Formula; Case; Functional; Remark; Harmonic wavenumber [cm-1]
otherwise H-terminated Si(110); "band of the umbrella of GeH3 bonded to Si (mixed with the umbrella of GeH3 bonded to Ge; one mode per cell) at the reacting site after the step Ge2H6(g) → GeH3* + GeH3* (at two bonded surface atoms (bare Si and bare Ge)), 1.3 nm² cell"; rev-vdW-DF2; the product may have lower forms; 763